The (10-10) surface of Mg4Zn7Al10 [P-3] was studied in r²SCAN, where its work function equals 4.0 eV.
Th2Ni2In [#65] was studied in r²SCAN, where its formation energy from the elements equals -0.5 eV atom⁻¹.
Within r²SCAN, a Mn13Ge2I24(01-11) slab [#147] (remark: perhaps lowered by a distortion) is found to have a surface formation energy of 0.1 J/m^2.
NiRh2 [P63/mmc] was studied in r²SCAN, where its maximum local magnetic moment equals 1.07 μB, its Js equals 0.77 T, its absolute value of the spin polarization at EF equals 34 % and its FM stabilisation energy against the most favourable competing order equals 7 meV per magnetic atom.
Sc13Ru7IrPt6Si [#1] was studied in r²SCAN, where its incompressibility equals 165 GPa.
Mg27Te23S4 [F-43m] was studied in r2SCAN+U, scaled to measurement, where its r2SCAN+U-derived photon energy of Mn(II) emission equals 2.58 eV.
an Er2Pt9Ga3(001) slab [#15] was studied in RPBE, where its ΔE_O (RPBE) equals -0.39 eV, its RPBE adsorption energy of CO equals -1.75 eV and its difference in adsorption energy (O minus CO) calculated with the RPBE functional equals 1.36 eV.
Rb2WO4 [#139] was studied in r²SCAN, where its computed bandgap energy equals 0.8 eV.
MnPtAl [#194] was studied in r²SCAN, where its mean atomic volume equals 15 A^3/atom.
La27As26I [#221] was studied in r2SCAN+rVV10, where its magnetic moment equals 0.0 μ_B/atom.
Ca3WO6 [#206] was studied in r²SCAN, where its formation energy from the elements equals -3.0 eV atom⁻¹. When Ca3WO6 (P21/c) is measured, the formation enthalpy is -2930.5 kJ/mol (298 K).
Within r²SCAN, a PrPtGa2(170) slab [#63] is found to have a work function of 3.2 eV.